Simulation summary

r²SCAN run on orthorhombic AlZn2Y2 in #65 finished: stiffness coefficient c44 = 45.5 GPa, stiffness coefficient c55 = 54.0 GPa, stiffness coefficient c66 = 55.8 GPa
r²SCAN run on orthorhombic cobalt sulfarsenide in #31 finished: stiffness coefficient c11 = 261 GPa, stiffness coefficient c12 = 99.3 GPa, stiffness coefficient c13 = 45.3 GPa, stiffness coefficient c22 = 266 GPa, stiffness coefficient c23 = 55.7 GPa, stiffness coefficient c33 = 347 GPa
r2SCAN+U run on triclinic VMgSiO5 in #1 finished: stiffness coefficient c24 = 10.7 GPa, stiffness coefficient c25 = 7.0 GPa, stiffness coefficient c26 = -41.1 GPa, stiffness coefficient c34 = 5.5 GPa, stiffness coefficient c35 = 23.1 GPa, stiffness coefficient c36 = -16.5 GPa
r2SCAN+rVV10 run on triclinic C16H20N4O4 in #2 finished: stiffness coefficient c24 = -2.4 GPa, stiffness coefficient c25 = -5.0 GPa, stiffness coefficient c26 = -2.0 GPa, stiffness coefficient c34 = -5.3 GPa, stiffness coefficient c35 = -9.1 GPa, stiffness coefficient c36 = 2.8 GPa
r2SCAN+rVV10 run on Na2O2·8H2O in C2/c finished: stiffness coefficient c11 = 56.0 GPa, stiffness coefficient c12 = 26.7 GPa, stiffness coefficient c13 = 22.3 GPa, stiffness coefficient c22 = 59.5 GPa, stiffness coefficient c23 = 20.5 GPa, stiffness coefficient c33 = 37.8 GPa
r²SCAN run on Sc4Sb2PS in P2/m finished: stiffness coefficient c46 = 15.0 GPa
r2SCAN+rVV10 run on triclinic TaCuPS5 in #2 finished: stiffness coefficient c11 = 128 GPa, stiffness coefficient c12 = 9.1 GPa, stiffness coefficient c13 = 14.9 GPa, stiffness coefficient c22 = 28.8 GPa, stiffness coefficient c23 = 8.3 GPa, stiffness coefficient c33 = 61.7 GPa
r²SCAN run on half-Heusler SnIrTa finished: stiffness coefficient c11 = 298 GPa, stiffness coefficient c12 = 148 GPa, stiffness coefficient c44 = 90.1 GPa
r²SCAN run on VSiP in C2/m finished: stiffness coefficient c11 = 454 GPa, stiffness coefficient c12 = 68.4 GPa, stiffness coefficient c13 = 53.8 GPa, stiffness coefficient c22 = 378 GPa, stiffness coefficient c23 = 75.9 GPa, stiffness coefficient c33 = 393 GPa
r²SCAN run on AgAlMo2O8 in C2/c finished: stiffness coefficient c46 = 5.1 GPa
r²SCAN run on orthorhombic SnNi5 in #65 finished: stiffness coefficient c44 = 110 GPa, stiffness coefficient c55 = 102 GPa, stiffness coefficient c66 = 107 GPa
r²SCAN run on rhombohedral Nb6Sr7O21 in #148 finished: stiffness coefficient c11 = 267 GPa, stiffness coefficient c12 = 108 GPa, stiffness coefficient c13 = 89.9 GPa, stiffness coefficient c33 = 203 GPa, stiffness coefficient c44 = 70.0 GPa, stiffness coefficient c14 = 4.2 GPa
r2SCAN+U run on orthorhombic Co2NaF5 in #63 finished: stiffness coefficient c44 = 20.1 GPa, stiffness coefficient c55 = 18.9 GPa, stiffness coefficient c66 = 20.6 GPa
r2SCAN+rVV10 run on dry ice (carbon dioxide) finished: stiffness coefficient c11 = 18.9 GPa, stiffness coefficient c12 = 9.6 GPa, stiffness coefficient c44 = 7.5 GPa
r2SCAN+rVV10 run on monoclinic BiBa3Sb in #14 finished: stiffness coefficient c44 = 17.7 GPa, stiffness coefficient c55 = 6.4 GPa, stiffness coefficient c66 = 13.9 GPa, stiffness coefficient c15 = -0.6 GPa, stiffness coefficient c25 = -0.6 GPa, stiffness coefficient c35 = -7.9 GPa
r²SCAN run on orthorhombic Al6Fe5Cr in #65 finished: stiffness coefficient c11 = 176 GPa, stiffness coefficient c12 = 121 GPa, stiffness coefficient c13 = 109 GPa, stiffness coefficient c22 = 179 GPa, stiffness coefficient c23 = 95.4 GPa, stiffness coefficient c33 = 120 GPa